First-principles data

DFT (r2SCAN) predicts that a Zn atom (bonded to 4 O; 3.87 Å from the defect) at an O vacancy (charge 0; the missing O was bonded to 2 Ga and 1 Zn; nearest metals Ga at 1.5 Å, Ga at 1.6 Å, Zn at 1.6 Å, Zn at 3.7 Å and Ga at 3.8 Å) in non-crystalline Ga-Zn oxide of metal composition Ga:Zn = 2:1 (remark: such values missed their lab check; a learned potential made the glass; the sign means little, as η is near 1) has a ⁶⁷Zn NMR quadrupolar coupling parameter C_Q of -20.5 MHz and an asymmetry parameter of the nuclear quadrupole interaction of 0.98.
hybrid DFT (HSE06) gives a pair made of Y replacing Zr and Y replacing Zr in HfZrO4 (Pc) (polar orthorhombic phase, Hf and Zr in alternate (001) planes, charge -1, spin 1/2, about C1 symmetry, nucleus: O with 2 Hf at 2.09 to 2.12 Å and 1 Zr at 2.22 Å, 2.71 Å from the atom with the most spin) (remark: this charge is never the stable one) a ¹⁷O isotropic hyperfine coupling constant of -8.47 MHz, an anisotropic part b of the ¹⁷O hyperfine interaction (A∥ = a_iso + 2b) of -9.01 MHz, an oxygen-17 quadrupole coupling constant (QCC) of 0.88 MHz, a nuclear quadrupole coupling asymmetry η of 0.64, a spin density integrated over the atom's Voronoi cell of 0.051 electrons and a N_s↑ − N_s↓ in the atom's PAW sphere of 0.001 electrons.